First-principles data

Calculations on InAl3AsSb3 in R3m with PET-OMAD-S (machine-learned potential) yield a volume of 29 Å³ per atom.
Calculations on Ba₂GeO₆Pb in P2₁ with GGA-PBEsol yield a volume of 18 Å³ per atom.
With LDA+SOC, we obtain for Cs₂NaSe₄Ta in I-42m a volume of 32 Å³ per atom.
With LDA, we obtain for Ge9Si in I-4 a volume of 22 Å³ per atom.
Calculations on Ni₃S in Cmcm with r²SCAN+rVV10 yield a volume of 11 Å³ per atom.
With MACE-MPA-0 (machine-learned potential), we obtain for Mo₂NiRu in Pmm2 a volume of 14 Å³ per atom.
Calculations on PtPdTe3Se in Cm with rVV10 yield a volume of 25 Å³ per atom.
Calculations on Al₂In₃P₄Sb in R3m (+4.5% (0001) biaxial strain) with HSE yield a volume of 27 Å³ per atom.
With r²SCAN, we obtain for AlAsIn₂Sb₂ in I-4m2 a volume of 31 Å³ per atom.
With HSE, we obtain for Ni₃Ru in I4/mmm (remark: doubtful: the cells may be in different spin or electronic states, so their differences needn't come from the stated change) a volume of 11 Å³ per atom.
With N12, we obtain for TiVSi in P4/nmm (+2% uniaxial strain along [100]) a volume of 14 Å³ per atom.
With GGA-PBEsol, we obtain for BiClHg₃I₂ in Pm a volume of 36 Å³ per atom.
Calculations on InN₄Sc₂Y in I4/mmm (-1% uniaxial strain parallel to [110]) with PET-MAD-S 1.6 (machine-learned potential) yield a volume of 13 Å³ per atom.
Calculations on ZnHgSeTe in P3m1 (-1.5% biaxial strain in the (001) plane) with Stillinger-Weber (force field) yield a volume of 27 Å³ per atom.
With r²SCAN, we obtain for CoPdTiZr in P4mm a volume of 16 Å³ per atom.
Calculations on TiV2SiC4 in P3m1 with HSE yield a volume of 11 Å³ per atom.